First-principles data

At the HSE06 hybrid DFT level, MnCo2Sn in Fm-3m (remark: doubtful; without LO-TO splitting) shows a highest phonon wavenumber at q = 0 (without LO–TO splitting) of 226 cm^-1.

At the BEEF-vdW level, Tl2GeClBr3 in Immm (remark: without LO-TO splitting) shows a highest phonon wavenumber at q = 0 (without LO–TO splitting) of 111 cm^-1.